Calculated properties

Compound & Case & Method & Remark & Result \\
\hline
H-terminated Si$_{0.5}$Ge$_{0.5}$(100)-(2×1) with one H per dimer atom & etch step (*Ge)(*Si)(*SiH)GeH + F2(g) → (*Si)(*SiH)GeHF + *GeF (F2 breaking the Ge-Ge back bond), at the Ge initially bonded to H (1.54 Å), Si (2.40 Å), Si (2.46 Å) and Ge (2.44 Å), breaking its 2.44 Å bond, 1.22 nm² cell & rev-vdW-DF2//r2SCAN+rVV10 & not checked against measurements; one random arrangement of the alloy & ΔE (separated reactants → product) -5.28 eV \\
the aqueous cleavage of the In-O bond of In(OH)2(H2O)-OSn(OH)3 (a cluster model of an oxide of In, Ga, Zn or Sn, such as IGZO or ITO) by oxalic acid & 3 further explicit waters, etchant at 1 mol/L, a path on which the metal first binds the new group & ωB97M-V/SMD//B3LYP-D4 & this method missed its lab check; includes the metal's uptake of water; the metal may hold too few waters; forms with a further bridge, which can be much lower, were left out & Gibbs energy change ΔG for forming the prereaction complex from the separated reactants at 25 °C -67.3 kJ/mol; ΔG of TS1 for In-O bond formation at 25 °C with respect to the separate reactants -33.4 kJ/mol; G(first intermediate) − G(separated reactants) at 25 °C (intermediate with the bond intact and a new non-water group on the metal) -131.4 kJ/mol; ΔG(separated reactants → Int2) at 25 °C, with the bond still intact and a new ligand other than water on the metal -160.3 kJ/mol; Gibbs free energy of the product complex relative to the separated reactants at 25 °C -53.3 kJ/mol \\